Calculated properties

MgAu2Ge (space group P21/m, No. 11) / DFT (r2SCAN) / V_zz at the Au nucleus 17.1 ×10²¹ V/m² / EFG asymmetry parameter η at the Au site 0.35
BiInTe3 (space group P21/m, No. 11), hole carriers / r2SCAN + spin-orbit coupling (remark: The undoped crystal's own electrons and holes change the coefficient by 10 μV/K or more up to 10¹⁹ per cm³ at 300 K, up to 10²⁰ at 600 K and up to 10²⁰ at 900 K, and the second set's often at heavier doping and lower temperature too. Those values, of which some even have their sign reversed, hang on the gap, and on giving electrons and holes the same relaxation time. r2SCAN usually makes a gap too narrow. HSE06 gives these bands a gap of 0.24 eV) / Seebeck coefficient (1e+18 cm⁻³ doping, 300 K) -8 μV/K
Cr2WF8 (space group P-1, No. 2) / r2SCAN+U / √⟨u_a²⟩ of F at 298 K 0.112 Å / r.m.s. amplitude of vibration of fluorine parallel to the b axis at 298 K 0.146 Å / root-mean-square displacement of fluorine along the c axis at 298 K 0.133 Å
BaSrBi2O6 (space group P21, No. 4) / r2SCAN + spin-orbit coupling (remark: The undoped crystal's own electrons and holes change the coefficient by 10 μV/K or more up to 10¹⁸ per cm³ at 600 K and up to 10¹⁹ at 900 K, and the second set's often at heavier doping and lower temperature too. Those values, of which some even have their sign reversed, hang on the gap, and on giving electrons and holes the same relaxation time. r2SCAN usually makes a gap too narrow. HSE06 gives these bands a gap of 1.01 eV) / intrinsic conductivity per unit relaxation time (σ/τ) at T = 300 K 3.6e-05 ×10¹⁸ per Ω m s